Calculated properties

1. CdCu<sub>2</sub>SiTe<sub>2</sub>S<sub>2</sub> [Fmm2, No. 42]: r²SCAN distance to the next valence band 0.13 eV